- low-density amorphous structure of InGaZnO₄ at 4.75 grams per cubic centimetre, O atom (bonded to 1 In and 2 Ga at 1.82 to 2.09 Å) (the lower in coupling of 2 such), no defects, quench #3: r2SCAN with semicore states (remark: such values missed their lab check; a learned potential made the glass) NQCC C_Q for ¹⁷O 3.83 MHz